Calculated properties

the gas-phase DI process e⁻ + SiH2(CO) → 2e⁻ + SiH2⁺ + CO was studied in PBE0-D3(BJ)//ωB97X-D3(BJ) (remark: not checked against measurements), where its 0 K thermochemical limit for the reaction equals 10.28 eV.

Within rev-vdW-DF2, MoCl4 adsorbed on the Mo/N-terminated (001) surface of β-Mo2N (remark: this method missed its lab check) is found to have a surface binding energy of the adsorbate, E_b (negative if bound) of -5.88 eV and a formation energy E_f with respect to solid molybdenum and gaseous HCl and H2 of -6.34 eV.

aqueous-phase [Mo(NH2OH)(H2O)5]3+ (octahedral, quartet, ligand bound by 1 O on N, protonated at amine N; ligand, in any protonation state: hydroxylamine) was studied in B3LYP-D4/C-PCM with 12 explicit outer waters, where its mean bond length from Mo to the ligand's O on N equals 2.065 Å, its Mo–water bond distance (avg.) equals 2.150 angstrom, its no. of H-bonds donated to outer H₂O equals 11 and its n_HB accepted from outer-shell waters equals 1.

Al2O3/GaN(0001) interface with a nearby nitrogen vacancy (1.5 Å into the GaN from its (0001) gallium-face interface with Al2O3 (interface 1)) was studied in r2SCAN (remark: one site in one model; shallow levels aren't counted; the defect moves or rebonds away from this site; includes a wider rearrangement of the stack), where its preferred charge state in the p-type limit (Fermi level at the GaN VBM) equals 3 e and its favored charge state under n-type-limit conditions, E_F = E_C of GaN equals 1 e.

Within PBEsol, Co diffusion along the Σ5(210)[001] symmetric tilt GB in bcc Nb (remark: the same calculation in r2SCAN missed its lab check) is found to have a substitutional cobalt energy relative to the most stable cobalt state there of 0.20 eV, an excess energy of the Co_Nb–V_Nb defect complex over the most favorable Co state there of 0.85 eV and an energy of the Co interstitial/interstitialcy relative to the lowest-energy Co configuration there of 0.00 eV.

Ce-substituted ZrO2 (monoclinic, P21/c) with a Ce cation fraction of 9.38% (stress-free, Zr29Ce3O64 SQS supercell, one configuration) was studied in LDA (remark: not checked against measurements), where its energy difference from the polar Pca2_1 phase, E − E(Pca2_1) equals -17.9 meV per formula unit.

A Ga atom (bonded to 4 O; 3.07 Å from the defect) at an O vacancy holding two H (charge +2; as one H on metal and a hydroxyl; the missing O was bonded to 1 Ga and 3 Zn; nearest metals Ga at 1.7 Å, Zn at 2.1 Å, Zn at 2.2 Å, Zn at 2.7 Å and Ga at 3.0 Å) in In-Ga-Zn oxide (amorphous, 1:3:2 metal atomic ratio) was studied in HSE06 on r²SCAN geometries (remark: such values missed their lab check; a learned potential made the glass; includes a lasting rearrangement of the glass; the sign means little, as η is near 1), where its ⁷¹Ga QCC (C_Q) equals 10.5 MHz.

A B atom occupying a N lattice site in wurtzite GaN (charge state +4, off-site B (interstitial–vacancy-like), free-carrier scattering neglected, defect concentration 1×10²⁰ cm⁻³, directionally averaged) was studied in r²SCAN + T-matrix and Boltzmann transport (remark: this method missed its lab check on dopants that give free carriers; the defect's scattering is probably a little low; rough, as a distortion around the defect is nearly unstable), where its κ_L (300 K, defect IFC perturbation only) equals 52.1 W/m·K.

the F–Mg pair (neutral atoms, isolated) (ΔE = E_pair − ΣE_atom, lowest electronic state identified) was studied in scalar-relativistic MP2 (remark: not checked against measurements; the basis may hold a barely bound electron too tightly), where its interaction energy at a separation of 0.125 Å equals 5766.5 eV.

Within rev-vdW-DF2, atomic N on the Ir(100) surface (1.7 N atoms/nm², most stable site) (remark: the real surface reconstructs, unlike this one) is found to have a frequency ν of the softest of the three localized N modes with the host held fixed of 253 cm⁻¹, a N local vibrational mode (LVM) frequency, middle of three, host frozen of 260 cm⁻¹ and a vibrational wavenumber of N in the frozen host (highest of its three modes) of 401 cm⁻¹.

the reaction Ru(dmbd)(CO)2* → Ru(CO)2* + dmbd* on Ru(10-15) (dmbd: 2,3-dimethylbutadiene) was studied in RPBE//rev-vdW-DF2 (remark: this method puts whole depositions too far uphill; a bond is so stretched that an adsorbate may be little more than its pieces), where its reaction energy with each species adsorbed separately equals -0.51 eV.

Within r2SCAN, an In atom (with a share of the trapped electrons; neighbours O at 2.12, 2.15, 2.20 and 2.33 Å; nearest metal In at 2.95 Å; 5.94 Å from the defect) at interstitial H (charge -1; as a hydroxyl; nearest metals Zn at 2.2 Å, Zn at 2.4 Å, In at 2.6 Å, In at 2.6 Å and In at 2.7 Å) in non-crystalline In-Zn oxide of metal composition In:Zn = 1:1 (remark: a learned potential made the glass; metals trap two of the electrons, and in HSE06 such forms are almost never as stable as charge +1; includes a lasting rearrangement of the glass) is found to have a s-electron gain inside the atomic sphere vs. the same atom with no defect of 0.07.

Within HSE06 on r²SCAN geometries, a Zn atom (bonded to 4 O; 3.39 Å from the defect) at interstitial H (charge -1; as a hydroxyl; nearest metals Zn at 2.3 Å, Zn at 2.3 Å, In at 2.5 Å, Zn at 2.6 Å and Zn at 2.6 Å) in amorphous In-Zn oxide (In:Zn = 1:5) (remark: such values missed their lab check; a learned potential made the glass; it may ionize in a larger cell; metals trap two of the electrons, and in HSE06 such forms are almost never as stable as charge +1; includes a lasting rearrangement of the glass; the sign means little, as η is near 1) is found to have a QCC C_Q for Zn-67 of -37.6 MHz.

A surface O atom (bonded to 2 Hf, and to Ga of the adsorbate; level with the adsorbate-free surface's top heavy atom) beside intact adsorbed GaEt3 on pristine (-111) facet of m-HfO2 (θ = 0.76 nm⁻²) was studied in r²SCAN+rVV10, where its shortest O-Hf bond distance equals 2.01 angstrom, its O-Hf bond length (max) equals 2.06 angstrom and its d(O–Ga_ads) equals 1.94 angstrom.

Within harmonic transition-state theory on optB88-vdW//rev-vdW-DF2, the reaction MoO(Cp)* → MoO* + (Cp)* on Mo(111) (remark: the same calculation in rev-vdW-DF2 missed its lab check on barriers) is found to have a log10 of the forward rate constant in s⁻¹ at 200 °C of 7.7, a log10 of the forward rate constant in s⁻¹ at 300 °C of 8.7, a log10 of the forward rate constant in s⁻¹ at 400 °C of 9.4 and a log10 of the reverse rate constant in s⁻¹ at 300 °C, per site at unit coverages of 8.0.

Within HSE06, H interstitial defect in the vicinity of the nitrided SiO2/4H-SiC{0001} polar-face interface (1.0 Å into the 4H-SiC from interface 1, the Si face, (0001), of 4H-SiC against nitrided SiO2, bonded to 1 C + 1 Si at charge +1, bonded to 2 Si at charge -1) (remark: one site in one model; its depth differs with its charge; this method missed its lab check; includes rebonding) is found to have a mass-weighted structural difference between the equilibrium geometries in charge states +1 and -1 of 4.6 amu^½ Å.